Computed values

With PET-MAD-S 1.6 (machine-learned potential), we obtain for V2CSi in R-3m a lowest zone-center optical phonon frequency (negative if imaginary) of 169.2 cm⁻¹.